DFT results

monoclinic Nb₂Ti₂LaNa₃O₁₂ in C2 by r²SCAN → electron DOS effective mass 1.8 m0, NC (300 K) 5.9e+19 cm^-3, energy of the next conduction band above the lowest one 0.41 eV, effective mass (holes) 2.0 m0, m*_DOS,h 5.1 m0, valence-band effective DOS at 300 K 2.9e+20 cm^-3
Ba2CuH5 in I4mm by r²SCAN → nearest-neighbour Cu–H distance 1.64 Å, nearest-neighbour Ba–H distance 2.72 Å